Computed values

We ran r2SCAN+rVV10 on KAuPuS3 in #63 and found that its electron effective mass m* is 5.50 mₑ.
When HfCo4Ni in #216 is calculated with DFT-r2SCAN, the Hf 5d PDOS per atom integrated over occupied states is 3.3, the Hf 5d-band center vs. EF (occupied states) is -2.97 eV, the Co 3d PDOS per atom integrated over occupied states is 7.8, the Co 3d-band center vs. EF (occupied states) is -2.97 eV, the Ni 3d PDOS per atom integrated over occupied states is 8.8 and the Ni 3d-band center vs. EF (occupied states) is -2.00 eV.